Calculated properties

[non-SCC DFTB (tight binding)] low cristobalite (silica), at 6 GPa: lowest Γ-point phonon frequency excluding acoustic modes (imaginary reported as negative) = 81.37 cm-1